| compound | case | method | remark | result |
|---|---|---|---|---|
| clean GaAs(111)A-(2×2) surface | neutral O atom on As's site, surface supercell of 1.66 nm² | RPBE//r2SCAN+rVV10 | r2SCAN+rVV10 missed its lab check; includes a rearrangement of the surface; its electronic state is in doubt | layer-6-to-layer-2 fourfold-site segregation energy, negative if favourable -0.16 eV |
| adsorbate-free GaAs(001)-β2(2×4) | neutral B atom on Ga's site, surface supercell of 2.55 nm² | ωB97M-V//r2SCAN+rVV10 | r2SCAN+rVV10 missed its lab check | layer-6-to-layer-2 fourfold-site segregation energy, negative if favourable 0.17 eV; segregation energy from the sixth atomic layer to the second atomic layer (a threefold site), negative if favourable -0.04 eV; E_seg, 6th → 4th layer (negative if favorable) -0.08 eV |
| clean GaAs(111)A-(2×2) surface | neutral Sb atom on As's site, surface supercell of 1.66 nm² | r2SCAN+rVV10 | this method missed its lab check | layer-6-to-layer-2 fourfold-site segregation energy, negative if favourable -0.18 eV; segregation energy from the sixth atomic layer to the second atomic layer (a threefold site), negative if favourable -0.22 eV; E_seg, 6th → 4th layer (negative if favorable) -0.06 eV |